Crystal  System  Theory  Remark  Result
MoO(PhEt) adsorbed on Mo(110)  PhEt: ethylbenzene  rev-vdW-DF2  -  shortest bond from adsorbate Mo to surface Mo 2.43 Å; shortest bond from adsorbate C to surface Mo 2.16 Å; shortest bond from adsorbate O to surface Mo 2.10 Å; longest C-C bond length within the adsorbate 1.53 Å; Mo-C bond length within the adsorbate 2.40 Å; Mo-H bond length within the adsorbate 2.03 Å
gas-phase dissociative electron attachment e⁻ + MoCp(CO)2 → MoCp(CO)⁻ + CO  -  ωB97M-V//ωB97X-D3(BJ)  not checked against measurements; a ground state's spin is unsure  thermochemical threshold energy at 0 K 1.17 eV
a-InGaZnO (In:Ga:Zn = 2:1:1)  O atom (bonded to 2 In and 1 Ga at 1.83 to 2.15 Å), quenched sample no. 7, free of defects  r2SCAN  such values missed their lab check; a learned potential made the glass  quadrupole coupling C_Q of ¹⁷O 4.59 MHz; field-gradient asymmetry η 0.80
CH₂CHCHCH₂ on N/Ti-terminated TiN(100)  -  optB88-vdW//rev-vdW-DF2  the same calculation in rev-vdW-DF2 missed its lab check on binding energies  harmonic free energy of adsorption at 10 Pa (200 °C) 0.08 eV; harmonic free energy of adsorption at 10 Pa (300 °C) 0.36 eV; harmonic free energy of adsorption at 10 Pa (400 °C) 0.63 eV
wurtzite-type Al₀.₆₇Sc₀.₃₃N with indium substituted on 4.17% of the cation sites  stress-free, single Al₃₀Sc₁₆In₂N₄₈ special quasirandom structure, lowest-barrier path found without constraints for polarization reversal in 48 formula units  HSE06 on r2SCAN+rVV10 geometries  not checked against measurements  switching barrier 63.6 meV per formula unit
monoclinic P21/c ZrO₂ with 6.25% cation-site Y doping and 1.56% of O sites vacant for charge compensation  epitaxial constraint: polar phase (001), biaxial strain -3%, orientation of lowest energy for this phase, 1 SQS, Zr₃₀Y₂O₆₃  PBEsol  not checked against measurements  energy relative to the polar Pca21 film -24.4 meV per formula unit
the gas-phase reaction Hacac → CH3C(O)CHCCH2 + H2O  Hacac: acetylacetone (enol)  ωB97M(2)//PBE0-D3(BJ)  the same calculation in ωB97M-V missed its lab check on main-group barriers  activation enthalpy at 298 K (one step) 380.7 kJ/mol
the reaction SiFN(CH3)2* → SiN(CH3)2* + F* on Si-terminated C49-TiSi2(021) (axes a < c < b)  -  RPBE//rev-vdW-DF2  not checked against measurements  reaction energy (each species adsorbed separately) -0.21 eV
the gas-phase oxygen transfer WO2Cl2 + CO → WOCl2 + CO2  -  PW6B95-D3(BJ)//ωB97X-D3(BJ)  the same calculation in ωB97M-V missed its lab check on activation energies; strong spin-orbit coupling is left out  activation enthalpy at 298 K (from separated reactants, triplet path) 285.0 kJ/mol
wurtzite AlN with Zn on 4.17% of the cation sites and Ta on 2.08% of the cation sites  stress-free, one quasi-random Al45Zn2TaN48 cell, single domain  PBEsol  not checked against measurements  elastic constant C11 363 GPa; elastic constant C12 136 GPa; elastic constant C13 110 GPa; elastic constant C33 335 GPa; elastic constant C44 105 GPa
amorphous InGaZnO₄ surface at a coverage of 6.9 OH per nm²  surface Ga atom (bonded to 3 O, and to Br of the adsorbate; 1.1 Å below the adsorbate-free surface's top heavy atom) beside reacted HBr (split into Br (on Ga) and H (on O)), coverage 0.86 × 10¹⁴ cm⁻²  r2SCAN+rVV10  one small patch, and a learned potential made the glass; the surface is metastable, as it has a lower form; other products may be lower  shortest bond length Ga-O 1.82 Å; longest bond length Ga-O 1.90 Å; bond length Ga-Br (to the adsorbate) 2.35 Å
amorphous In-Ga mixed oxide with a molar In-to-Ga ratio of 1:2  O atom (bonded to 1 In and 2 Ga; 2.71 Å from the defect) at an O vacancy holding one H (charge -1; as H on metal; the missing O was bonded to 4 Ga; nearest metals Ga at 1.7 Å, Ga at 2.0 Å, Ga at 2.2 Å, Ga at 2.2 Å and Ga at 3.3 Å)  LAK on r2SCAN geometries  such values missed their lab check; a learned potential made the glass; it may ionize in a larger cell; metals trap two of the electrons, and in HSE06 such forms are almost never as stable as charge +1  quadrupole coupling C_Q of ¹⁷O 4.89 MHz